First-principles data

With MACE-MPA-0 (machine-learned potential), we obtain for Ag$_{2}$Ga$_{2}$SeTe$_{3}$ (C2) an enthalpy of formation of -0.35 eV atom⁻¹.

Calculations on AgRh$_{3}$Ni$_{3}$Pt$_{2}$ (Cm) with vdW-DF-cx (remark: doubtful: it includes the strain energy of another functional's geometry) yield an enthalpy of formation of 0.10 eV atom⁻¹.

Calculations on Zr$_{5}$Ni$_{2}$ (C2/c) with LDA (remark: doubtful: it includes the strain energy of another functional's geometry) yield an enthalpy of formation of -0.19 eV atom⁻¹.

With PBEsol, we obtain for Ti$_{8}$Nb (I4/mmm) a compression modulus of 122 GPa.

With HSE06, we obtain for the $\mathrm{Mn_{Mg}}$ defect (next to 10 Al and 2 Mg) in Mg$_{3}$Al$_{13}$ (Amm2) (1 in 6) a density of electronic states g(E) within roughly 0.4 eV on either side of the Fermi level of 0.319 states/eV per atom, a spin polarization ratio near the Fermi energy of 1.06 %, a net spin magnetization integrated over the cell of 3.757 μ_B and a maximum atom-resolved spin moment of 4.178 μ_B.

With SG4, we obtain for the $\mathrm{Ge_{Ga}}$ defect in In$_{2}$GaP$_{2}$Sb (Imm2) (1 in 5) a theoretical occupied-unoccupied gap of 0.000 eV.

Calculations on the (100) surface of Y5SiSe4 (I4/m) (4.5 Å film) with MS1 yield a vacuum work function of 2.68 eV.

Calculations on Sc$_{4}$AgZnGa$_{2}$ (R-3m) with r2SCAN+D3(BJ) yield a density of electronic states g(E) within roughly 0.4 eV on either side of the Fermi level of 0.648 states/eV per atom.

With WC, we obtain for the CsZnBr$_{3}$(110) surface (C2/m) (7.7 Å film) a valence band maximum below the vacuum level of 6.42 eV.

Calculations on the $\mathrm{B_{Ga}}$ defect (site 1 of 2) in In$_{2}$GaSb$_{3}$ (P3m1) (1 in 8) with Hartree-Fock (remark: doubtful) yield a theoretical largest spacing between adjacent energy levels near the Fermi level of 4.633 eV and a theoretical occupied-unoccupied gap of 4.633 eV.

Calculations on the (10-10) surface of In5Bi (R32) (6.6 Å film) with LDA yield a theoretical E$_{gap}$ of 0.00 eV.

Calculations on the neutral $\mathrm{V_{Ag}}$ defect in Rb$_{2}$AgBr$_{3}$Cl (Amm2) (28-atom cell) with r2SCAN+rVV10 yield a density of electronic states g(E) within roughly 0.4 eV on either side of the Fermi level of 0.460 states/eV per atom.

With rev-vdW-DF2, we obtain for a sheet of AgSCO$_{3}$F$_{3}$ (R-3) (1 layer) an electron affinity χ of 4.22 eV.

Calculations on the W$_{2}$MoN$_{3}$(11-20) surface (P-6m2) (5.7 Å film) with PBEsol yield a surface formation energy of 2.13 J/m².

Calculations on the neutral $\mathrm{Ag_{La}}$ defect (site 2 of 2) in La$_{5}$AgS$_{8}$ (I-4) (28-atom cell) with RS-DDH yield a theoretical largest spacing between adjacent energy levels near the Fermi level of 1.574 eV.

With rev-vdW-DF2, we obtain for the (11-20) surface of PbSn2Se2Te (P3m1) (8.6 Å film) a theoretical E$_{gap}$ of 0.83 eV.